Computed values

[derived from HSE06, and from the study of self-trapping (r²SCAN, with the carrier's self-interaction removed), with any spin-orbit correction] NaSiNS in Pca21: calculated band gap, with any spin-orbit shift, less the depth of the self-trapped hole's level = 3.55 eV
[derived from HSE06, and from the study of self-trapping (r²SCAN, with the carrier's self-interaction removed), with any spin-orbit correction] MgZn₂Mo₂O₉ in P2₁/m, #11: calculated band gap, with any spin-orbit shift, less the depth of the self-trapped hole's level = 3.77 eV
[derived from HSE06, and from the study of self-trapping (r²SCAN+rVV10, with the carrier's self-interaction removed), with any spin-orbit correction] CsGa₃F₈ in P4/nmm, #129: calculated band gap, with any spin-orbit shift, less the depth of the self-trapped hole's level = 1.70 eV
[derived from HSE06, and from the study of self-trapping (r²SCAN, with the carrier's self-interaction removed), with any spin-orbit correction] TlDy₁₅O₂₃(O₂) in P1, #1 (remark: 4f levels left out): calculated band gap, with any spin-orbit shift, less the depth of the self-trapped hole's level = 1.60 eV
[derived from HSE06, and from the study of self-trapping (r²SCAN+rVV10, with the carrier's self-interaction removed), with any spin-orbit correction] CaSiN2 in Pbca: calculated band gap, with any spin-orbit shift, less the depth of the self-trapped hole's level = 4.13 eV
[derived from HSE06, and from the study of self-trapping (r²SCAN, with the carrier's self-interaction removed), with any spin-orbit correction] Na₄Al₃HSi₃O₁₄ in Cc, #9: calculated band gap, with any spin-orbit shift, less the depth of the self-trapped hole's level = 1.40 eV
[derived from HSE06, and from the study of self-trapping (r²SCAN, with the carrier's self-interaction removed), with any spin-orbit correction] Mg7Sn9F48 in R-3: calculated band gap, with any spin-orbit shift, less the depth of the self-trapped hole's level = 1.39 eV
[derived from HSE06, and from the study of self-trapping (r²SCAN+rVV10, with the carrier's self-interaction removed), with any spin-orbit correction] BaMgO₂ in P3₁21, #152: calculated band gap, with any spin-orbit shift, less the depth of the self-trapped hole's level = 3.37 eV
[derived from HSE06, and from the study of self-trapping (r²SCAN, with the carrier's self-interaction removed), with any spin-orbit correction] Li₂Ba(O₂)₂ in C2/c, #15: calculated band gap, with any spin-orbit shift, less the depth of the self-trapped hole's level = 2.05 eV
[derived from HSE06, and from the study of self-trapping (r²SCAN, with the carrier's self-interaction removed), with any spin-orbit correction] Zn₂(NH₂)F₃ in P2₁, #4: calculated band gap, with any spin-orbit shift, less the depth of the self-trapped hole's level = 2.98 eV
[derived from HSE06, and from the study of self-trapping (r²SCAN+rVV10, with the carrier's self-interaction removed), with any spin-orbit correction] K₁₂Mg₁₁AlTe₁₂SCl₁₁ in P1, #1: calculated band gap, with any spin-orbit shift, less the depth of the self-trapped hole's level = 2.25 eV
[derived from HSE06, and from the study of self-trapping (r²SCAN+rVV10, with the carrier's self-interaction removed), with any spin-orbit correction] Na₂₁Sr₂O(CN₂)₁₁(NH₂) in P1, #1: calculated band gap, with any spin-orbit shift, less the depth of the self-trapped hole's level = 2.06 eV